We ran HSE06 ΔSCF on r²SCAN geometries on Al on Sn's site next to Sb on Sn's site in rutile SnO2 [P42/mnm] (charge 0, atom: Sb with 6 O at 1.99 to 2.03 Å, part of the defect) (remark: such values missed their lab check, which had only other elements) and found that its Sb 3d binding energy minus that of antimony substituting for tin in charge state +1 is -0.43 eV.
We ran HSE06 ΔSCF on r²SCAN geometries on Sb replacing Si in alpha-quartz silica (charge -1, atom: Sb with 4 O at 1.98 to 2.09 Å, part of the defect) (remark: such values missed their lab check, which had only other elements) and found that its Sb 3d binding energy minus that of antimony substituting for silicon in charge state +1 is -4.95 eV.
When S on Si's site next to Sb on Si's site in diamond cubic Si [Fd-3m] (charge +1, atom: Sb with 3 Si at 2.55 Å and 1 S at 3.23 Å, part of the defect) is calculated with r²SCAN ΔSCF (remark: such values missed their lab check, which had only other elements; one k-point can split like atoms by about 0.3 eV), the Sb 3d binding energy minus that of antimony substituting for silicon in charge state +1 is -0.96 eV, the initial-state component of the Sb 3d XPS chemical shift, referenced to antimony substituting for silicon in the +1 charge state is -0.98 eV and the final-state relaxation contribution to the Sb 3d BE shift (reference: Sb on the Si sublattice at charge +1) is 0.02 eV.
When Sb replacing Ga in wurtzite gallium nitride (charge 0, atom: Sb with 4 N at 2.09 to 2.67 Å, part of the defect) is calculated with r²SCAN ΔSCF (remark: such values missed their lab check, which had only other elements), the Sb 3d binding energy minus that of antimony substituting for gallium in charge state +2 is -2.20 eV, the initial-state component of the Sb 3d XPS chemical shift, referenced to antimony substituting for gallium in the +2 charge state is -2.17 eV and the final-state relaxation contribution to the Sb 3d BE shift (reference: Sb on the Ga sublattice at charge +2) is -0.03 eV.
When Sb replacing N in beta-silicon nitride (charge -2, on the N site with 3 Si at 1.73 to 1.74 Å, atom: Sb with 5 Si at 2.37 to 2.99 Å and 4 N at 2.71 to 2.99 Å, part of the defect) is calculated with PBEsol ΔSCF on r²SCAN geometries (remark: such values missed their lab check, which had only other elements), the Sb 3d binding energy minus that of antimony substituting for silicon in charge state +1 is -5.42 eV.
We ran PBEsol ΔSCF on r²SCAN geometries on Sb replacing Al in alpha-alumina (charge 0, atom: Sb with 6 O at 2.12 to 2.25 Å, part of the defect) (remark: such values missed their lab check, which had only other elements) and found that its Sb 3d binding energy minus that of antimony substituting for aluminum in charge state +2 is -2.66 eV.
When Sb on Zr's site in monoclinic ZrO2 [P21/c] (charge -1, atom: Sb with 7 O at 2.04 to 2.60 Å, part of the defect) is calculated with HSE06 ΔSCF on r²SCAN geometries (remark: such values missed their lab check, which had only other elements), the Sb 3d binding energy minus that of antimony substituting for zirconium in charge state +1 is -1.88 eV.